Calculated properties

SrMgSn2Se4 in Cmmm, No. 65 / PET-OMAD-S (machine-learned potential) / lowest optical phonon at the zone centre (negative if imaginary): 54.27 cm⁻¹